Calculated properties

freestanding HfO2 membrane with (001) faces and 6 cation layers, derived from the tetragonal P42/nmc polymorph, indexed to lattice parameters 3.6, 3.6 and 5.2 Å, peroxo groups on both faces, from 1 added O per 25 Å² cell on each | HSE06 on r2SCAN+rVV10 geometries (remark: not checked against measurements; it may have no barrier to the lower form; only metastable) | E_surf (mean of both faces, relative to the crystal and free O2 at 0 K) 1.51 J/m^2 | energy with respect to the bulk monoclinic (P21/c) phase and isolated O2 at 0 K 554.5 meV per cation | energy of the peroxide-bearing film minus that of the bare film and the O2 consumed, per added O 0.290 eV | vacuum-level difference ΔE_vac between the two sides (absolute value) 0.12 eV | ionisation energy minus that of the adsorbate-free film (taken from the bulk valence band edge, mean of both sides) -0.04 eV
8-cation-layer free-standing (001) slab of α-PbO2-structured GeO2 (Pbcn), Miller indices referred to a 4.3 × 5.3 × 4.8 Å cell, clean surface | one-shot HSE06 on r2SCAN+rVV10 orbitals and geometries (remark: not checked against measurements) | E_surf (mean of both faces) 1.31 J/m^2 | relative energy with respect to the bulk rutile phase (P42/mnm) 349.2 meV per cation | relative energy of the corresponding bulk phase (bulk rutile, P42/mnm, taken as zero) 115 meV per cation
TiN(153) (Fm-3m), unreconstructed, vicinal to N-ended (111), lowest-energy edge termination in PBEsol at midway chemical potentials, whose least coordinated atom is N with 3 neighbours, with 1 fewer N atom per period than the crystal and its terraces would have | RPBE on rescaled PBEsol geometries (remark: not checked against measurements) | E_surf (chemical potentials midway between the pure elements' limits) 2.00 J/m^2
ScSi(130) (Cmcm), outer planes as cut: Sc/Si/Si/Sc at depths of 0.0/0.4/1.7/2.1 Å, axes: 4.0 × 9.9 × 3.7 Å | optB88-vdW//rev-vdW-DF2 (remark: not checked against measurements) | E_surf 2.24 J/m^2